First-principles data

Crystal & System & Functional & Remark & Result \\
\hline
free pair of neutral fluorine and manganese atoms & lowest-energy state found, with respect to the isolated atoms & scalar-relativistic CCSD(T) & not checked against measurements & pair potential V(r) at r = 0.125 Å 10964.4 eV; pair potential V(r) at r = 0.15 Å 7950.8 eV; pair potential V(r) at r = 0.2 Å 4527.2 eV; pair potential V(r) at r = 0.25 Å 2805.9 eV; pair potential V(r) at r = 0.3 Å 1868.6 eV; pair potential V(r) at r = 0.35 Å 1310.4 eV \\
dissociation of adsorbed CO into C* and O* on Rh(111) & - & rev-vdW-DF2 & - & C-O separation at the saddle point for the dissociating bond 1.86 Å; imaginary frequency of the transition state (magnitude, rigid slab) 464 1/cm; Bader charge on the adsorbate in the transition state (net) -0.86 e; zero-point energy contribution to the forward activation barrier -0.06 eV \\
amorphous Ga-Zn oxide (Ga:Zn = 1:5) & Zn atom (bonded to 4 O; to 5 O without the defect; 2.72 Å from the defect) at an O vacancy (charge +2; the missing O was bonded to 4 Zn; nearest metals Zn at 1.9 Å, Zn at 2.4 Å, Zn at 2.7 Å, Zn at 2.8 Å and Ga at 3.1 Å) & HSE06 on r2SCAN geometries & such values missed their lab check; a learned potential made the glass; includes a lasting rearrangement of the glass & C_Q(⁶⁷Zn) 20.2 MHz \\
gaseous FeI2(CO)4 & name: tetracarbonyldiiodoiron & B2GP-PLYP-D3(BJ)//ωB97X-D3(BJ) & not checked against measurements & adiabatic ionization energy (rearranged cation) 8.17 eV; adiabatic electron affinity EA_ad 2.66 eV \\
the gas-phase reaction SiCpMe3 → SiCpMe2 + Me & - & a collision-limit estimate on r2SCAN-D4//PBE0-D3(BJ) & not checked against measurements & upper-limit estimate of log10(k$_{∞}$ / s⁻¹) at T = 200 °C -20.2; upper-limit estimate of log10(k$_{∞}$ / s⁻¹) at T = 300 °C -13.4; upper-limit estimate of log10(k$_{∞}$ / s⁻¹) at T = 400 °C -8.7 \\
H out-diffusion at the stepped Mo(321) surface & H adlayer at 14.4 at./nm² (8 at./cell), only the most weakly held atom starting below the surface, from its energetically preferred site within a depth of 2.15 Å to its preferred surface site & RPBE on rescaled rev-vdW-DF2 geometries & not checked against measurements & overall barrier height excluding zero-point energy 0.00 eV \\
amorphous indium gallium oxide (In:Ga = 1:2 in atomic ratio) with interstitial hydrogen & - & DD-PBE0 & a learned potential made the glass; not checked against measurements; in r2SCAN it would probably ionise first at some sites & lowest single-hop barrier, standard deviation over sites (q = -1, H moves among the metals) 0.37 eV \\
hydroxylated α-cristobalite SiO$_{2}$(101) with 4.9 single silanols per nm² & reaction OH* + EtSH → SEt* + H2O (surface group's replacement), 1.63 nm² simulation cell & transition-state theory on rev-vdW-DF2//r2SCAN+rVV10 & not checked against measurements & log10 k (s⁻¹) for barrier crossing from the adsorbed state, 300 °C -0.9; log10 k (s⁻¹) for barrier crossing from the adsorbed state, 400 °C 1.0 \\
amorphous In2O3 & O atom (neighbours In at 2.21 Å (which has 6 O), In at 2.28 Å (6 O), In at 2.30 Å (5 O), In at 2.32 Å (4 O); 2.46 Å from the defect) at an O vacancy holding one H (charge 0; as H on metal; the missing O was bonded to 3 In; nearest metals In at 1.6 Å, In at 2.1 Å, In at 2.4 Å, In at 3.1 Å and In at 3.8 Å) & r2SCAN & a learned potential made the glass; this form is never the stable one in HSE06 & s-projected atomic spin population (PAW sphere) 0.005 electrons; on-site p spin magnetisation within the PAW radius 0.055 electrons \\
amorphous In-Zn oxide (In:Zn = 1:1) & O atom (bonded to 3 In; 2.98 Å from the defect) at an O vacancy (charge 0; the missing O was bonded to 1 In and 3 Zn; nearest metals Zn at 1.5 Å, Zn at 1.7 Å, Zn at 1.7 Å, Zn at 2.7 Å and In at 3.0 Å) & HSE06 on r2SCAN geometries & such values missed their lab check; a learned potential made the glass; it may ionize in a larger cell; includes a lasting rearrangement of the glass & nuclear quadrupole coupling constant C_Q of ¹⁷O 4.45 MHz \\
vitreous Si$_{3}$N$_{4}$ & reaction Si-N + H2S → Si-SH + H-N of one molecule with one Si-N bond, in the product state for one representative 1.74 Å Si–N bond, attacked Si initially coordinated by 4 N, leaving N by 3 Si at 109° and 130° to that bond & r2SCAN+rVV10 & a learned potential made the glass; other bonds change too; the attacked bond doesn't fully break & partial charge of the attacked silicon from Bader analysis 3.02 e; q$_{Bader}$(leaving N) -2.06 e; net Bader charge on the reacting molecule's S -0.76 e; QTAIM charge of the transferred H atom 0.47 e \\
Al-doped anatase TiO$_{2}$ with 2 Al substituting for Ti and 1 oxygen vacancy per 8 formula units & lowest arrangement found, (001) film at +2% biaxial strain, space group P-1, the ideal anatase cell's axes a ≤ b & PBEsol & not checked against measurements & length of lattice vector a 3.496 Å; b lattice parameter 3.719 Å; lattice parameter c 10.144 Å; formula unit volume V$_{fu}$ 32.46 Å3; maximum lattice angle deviation from 90° 9.8 deg \\
polar orthorhombic (Pca21) ZrO2 with Mg on 3.12% of the cation sites and compensating vacancies on 1.56% of the O sites & stress-free, one quasi-random Zr31MgO63 cell, uniform polarization reversal with oxygen crossing the cation planes, through Pbcm & r2SCAN+rVV10 & this method missed its lab check; real films switch at far lower fields & ideal coercive field from the steepest point of the switching energy profile, forward 13.6 MV/cm; intrinsic coercive field from max. dE/dP along the path, backward switching 13.6 MV/cm \\
ZrCl4 adsorbed on Ru(0001), with a full layer of H in fcc hollows & coverage 0.99 per nm², intact & r2SCAN+rVV10 & - & Bader charge on the adsorbate (net, positive for electron loss) -0.02 e; work function change upon adsorption -0.01 eV \\
first transition state (TS1) for breaking the Si-N bond of the Si3N4 model cluster Si(NH$_{2}$)$_{3}$-NH$_{2}$ with H$_{3}$PO$_{4}$ in water & 3 further explicit waters, etchant at 1 mol/L, associative path; at this point: Si-O forms and H transfer & ωB97M-V/SMD//B3LYP-D4 & - & Si-N Wiberg bond order (bond to the leaving group) 0.89; IAO atomic charge at the Si centre 1.77 e; leaving-nitrogen IAO charge -1.04 e; WBI(Si–O, forming) 0.08 \\
gas-phase EI fragmentation CrF$_{5}$ + e⁻ → [CrF$_{4}$]⁺ + F + 2e⁻ & - & ωB97M-V//ωB97X-D3(BJ) & not checked against measurements & thermochemical threshold at 0 K 13.20 eV \\
the gas-phase dissociative electron attachment e⁻ + CoCl2 → CoCl⁻ + Cl & - & PBE0-D3(BJ)//ωB97X-D3(BJ) & not checked against measurements & thermochemical threshold at 0 K 2.79 eV \\
an antiparallel bilayer of SnSe2 sliding from AbC AcB to AbC BaC stacking & under a vertical pressure of 2 GPa, sites lettered from the bottom, anions in capitals & optB86b-vdW & not checked against measurements & unit-cell parameter frozen at the single-layer value 3.831 Å; change in the electrostatic potential offset (upper vacuum plateau minus lower) -87.7 mV; switchable 2D polarization (half the absolute change in out-of-plane dipole moment per unit area) 0.388 pC/m; monolayer 2D elastic constant C11 62.9 N/m; monolayer 2D elastic constant C12 15.0 N/m \\
O vacancy–F complex near the amorphous Al$_{2}$O$_{3}$/bixbyite In$_{2}$O$_{3}$(001) interface & 2.4 Å from interface 1, on the bixbyite In$_{2}$O$_{3}$ side & HISS & one site in one model; not checked against measurements & energy change on passivation, with atoms drawn from or returned to molecular F$_{2}$ and the Fermi energy at the bandgap center of bixbyite-phase In$_{2}$O$_{3}$ (negative if energy is released) -3.71 eV; passivation reaction energy (negative if exothermic) from HF, releasing 1/2 H2 (Fermi level at mid-gap of bixbyite In2O3) -0.67 eV \\
CN_ad → C$_{ad}$ + N_ad on Al/Rh-terminated RhAl(110) & - & r2SCAN+rVV10//rev-vdW-DF2 & the same calculation in rev-vdW-DF2 missed its lab check & barrier height from the adsorbed reactant to the transition state 2.87 eV \\
free pair of neutral beryllium and tantalum atoms & lowest-energy state found, with respect to the isolated atoms & scalar-relativistic CCSD(T) & not checked against measurements; lacks spin-orbit coupling, which matters here & pair potential V(r) at r = 2.2 Å -0.393 eV \\
(-111)-oriented monoclinic HfO$_{2}$ after surface hydroxylation (2.3 × 10¹⁴ terminal and 2.3 × 10¹⁴ bridging OH groups/cm²) & Cl atom (in Cl3Si; bonded to Si) of reacted SiCl4 (split into Cl3Si (on Hf and O) and Cl (on Hf)), at a coverage of 0.76/nm² & PBEsol ΔSCF on r2SCAN+rVV10 geometries & not checked against measurements; other products may be lower & Cl 2p3/2 XPS chemical shift referenced to the Cl atom bonded to Si in the free SiCl$_{4}$ molecule -2.66 eV \\
HfF$_{4}$(PH$_{3}$)⁻(g) → HfF$_{4}$⁻(g) + PH$_{3}$(g) & - & ωB97M-V//ωB97X-D3(BJ) & not checked against measurements & energy change on dissociation at 0 K 0.16 eV \\
diffusion of the Co vacancy along the coincidence interface of Si-terminated CoSi2(111) with Ru(0001) & domain matching at 7:13 surface unit cells, 5.2° twist, Ru carrying strains of 2% and 2% & r2SCAN & this method missed its lab check; an idealized interface & diffusion barrier along [-101] 2.20 eV; diffusion barrier along [1-21] 2.20 eV; lowest-direction migration energy relative to bulk -0.43 eV; migration barrier in the easiest direction minus the bulk's, plus the segregation energy -0.88 eV \\